We ran HSE06 on r2SCAN geometries on a Zn atom (neighbours O at 1.89, 1.98 and 1.98 Å; nearest metal Ga at 2.75 Å; 1.84 Å from the defect) at an O vacancy (charge +1; the missing O was bonded to 1 In, 1 Ga and 2 Zn; nearest metals Zn at 1.8 Å, Ga at 1.9 Å, In at 2.2 Å, Zn at 2.4 Å and In at 3.4 Å) in amorphous multicomponent oxide with In, Ga and Zn cations in a mole ratio of 1:1:2 (remark: a learned potential made the glass; it may ionize in a larger cell; this form is never the stable one in HSE06) and found that its integrated s spin density within the atom's PAW sphere is 0.014 electrons, its p component of the local spin magnetization in the PAW sphere is 0.026 electrons and its n_d↑ − n_d↓ in the atom's PAW sphere is 0.017 electrons. When the aqueous equilibrium [Sb(OH)4]⁻ + C4H6O6 ⇌ [Sb(C4H3O6)(OH)]⁻ + 3 H2O (ligand, in any protonation state: L-tartrate) is calculated with r2SCAN-D4/SMD//B3LYP-D4 with no outer waters (remark: not checked against measurements, and ωB97M-V/SMD's mean absolute error on binding constants is 8.1 log units), the log K at 25 °C is 14.9. When ZnO (P63mc) with Sb on 6.25% of the Zn sites (2.6×10²¹ cm⁻³) (periodic array of neutral dopants, at the undoped r2SCAN lattice, site symmetry 1, no spin-orbit coupling) is calculated with HSE06 on r2SCAN geometries (remark: not checked against measurements; another form is close in energy, and other methods may prefer it; its carriers are neither clearly free nor bound; the conduction band edge is ill-defined), the shift with doping of the lowest-lying state of the split conduction band minimum (CBM) is -2.426 eV, the unfolding weight of the lowest-energy CBM sublevel is 12 %, the doping-induced shift of the second-lowest level of the split conduction band edge is 0.465 eV and the unfolded spectral weight of the second-lowest component of the split conduction band minimum is 69 %. When the reaction NH2* + EtOH → OEt* + NH3 (EtOH = ethanol) on amorphous Si3N4, surface groups: 4.3 NH2/nm² + 4.3 NH/nm² (surface cell area 1.16 nm², p = 10 Pa) is calculated with transition-state theory on optB88-vdW//r2SCAN+rVV10 (remark: r2SCAN+rVV10 missed its lab check on sticking probabilities; its edge-sharing tetrahedra may be unusually reactive; one patch of a glass that a learned potential made; the slab has a lower form; with estimated vibrations), the base-10 logarithm of the per-site net rate in s⁻¹ at 150 °C, assuming no competing reactions is -10.0, the base-10 logarithm of the per-site net rate in s⁻¹ at 250 °C, assuming no competing reactions is -8.4, the base-10 logarithm of the per-site net rate in s⁻¹ at 350 °C, assuming no competing reactions is -7.3 and the base-10 logarithm of the per-site net rate in s⁻¹ at 450 °C, assuming no competing reactions is -6.4. We ran ωB97X-D3(BJ) on gaseous PH2(NH2)⁺ (doublet, cation of: aminophosphine) and found that its ZPVE is 1.199 eV, its ω_min (harmonic) is 395 1/cm and its highest ν_harm is 3634 1/cm. We ran HSE06 on r2SCAN geometries on an In atom (bonded to 5 O; 3.24 Å from the defect) at an O vacancy (charge +2; the missing O was bonded to 3 In and 1 Zn; nearest metals In at 2.4 Å, In at 2.4 Å, In at 2.4 Å, Zn at 2.9 Å and In at 3.2 Å) in amorphous multicomponent oxide with In, Ga and Zn cations in a mole ratio of 3:1:2 (remark: such values missed their lab check, which had only other elements; a learned potential made the glass) and found that its ¹¹⁵In NMR quadrupolar coupling parameter C_Q is -176 MHz. When a Ga atom (bonded to 4 O; 2.54 Å from the defect) at interstitial H (charge -1; as H on metal; nearest metals Ga at 1.5 Å, Ga at 2.5 Å, Ga at 2.6 Å, Zn at 3.2 Å and Ga at 3.4 Å) in underdense amorphous InGaZnO4 of density 5.53 g/cm³ is calculated with DFT (r2SCAN) (remark: such values missed their lab check; a learned potential made the glass; usually not the lowest form at this charge; includes a lasting rearrangement of the glass; the sign means little, as η is near 1), the ⁷¹Ga NMR quadrupolar coupling parameter C_Q is -19.4 MHz and the asymmetry parameter of the nuclear quadrupole interaction is 0.91. When aqueous [MoO3(C3H2O4)(H2O)]²⁻ (octahedral, singlet, ligand bound by 2 carboxyl O; ligand, in any protonation state: malonate) is calculated with ωB97M-V/SMD//B3LYP-D4 with 12 explicit outer waters, the combined IAO charge of all outer-sphere H2O molecules is -0.41 e. When an O atom (bonded to 1 In and 2 Ga; 2.87 Å from the defect) at an O vacancy holding one H (charge -1; as H on metal; the missing O was bonded to 1 In and 2 Ga; nearest metals In at 1.6 Å, Ga at 1.7 Å, Ga at 2.0 Å, Zn at 3.4 Å and In at 3.8 Å) in amorphous multicomponent oxide with In, Ga and Zn cations in a mole ratio of 1:2:1 is calculated with HSE06 on r2SCAN geometries (remark: such values missed their lab check; a learned potential made the glass; metals trap two of the electrons, and in HSE06 such forms are almost never as stable as charge +1), the ¹⁷O C_Q is 5.69 MHz. When In_4 cluster on Si(100)-(2×1) with H on both dimer atoms, one apiece (most favorable stacked or standing-up configuration) is calculated with r2SCAN+rVV10, the closest In···In contact within the cluster is 2.93 Å, the minimum distance to surface H atoms is 2.15 Å, the net Bader charge of the cluster is 0.50 e, the total Hirshfeld spin moment of the cluster is 0.0 μ_B and the adhesion energy of the cluster to the support, without cluster relaxation energy (positive = attractive) is 1.19 eV. When a Zn atom (bonded to 3 O and 1 H; to 4 O without the defect; 1.73 Å from the defect) at an O vacancy holding one H (charge -1; as H on metal; the missing O was bonded to 1 In and 3 Zn; nearest metals Zn at 1.8 Å, Zn at 2.2 Å, In at 2.3 Å, Zn at 2.5 Å and Zn at 3.1 Å) in amorphous In-Zn-O with In:Zn = 1:5 is calculated with DFT (r2SCAN) (remark: not checked against measurements; a learned potential made the glass; it may ionize in a larger cell; metals trap two of the electrons, and in HSE06 such forms are almost never as stable as charge +1; without the cell's charged background, about 0.2 eV higher per unit of positive charge; with the core hole its sign may differ), the initial-state ΔBE(Zn 1s) vs. the Zn mean in the defect-free film is 0.55 eV and the Zn 1s BE shift (initial state only, same atom, defective minus pristine) is 0.81 eV. We ran LC-ωPBE-D3(BJ)/SMD//B3LYP-D4 on hydrolytic Si–O bond cleavage in the hafnium silicate cluster Si(OH)3-OHf(OH)3 with aqueous H3O⁺ as the acid (associative pathway, 3 additional explicit waters, etchant concentration 1 mol/L) (remark: this method missed its lab check; includes the metal's uptake of water; the metal may hold too few waters; forms with a further bridge, which can be much lower, were left out) and found that its ΔG_PC relative to isolated reactants (T = 25 °C) is -34.8 kJ/mol.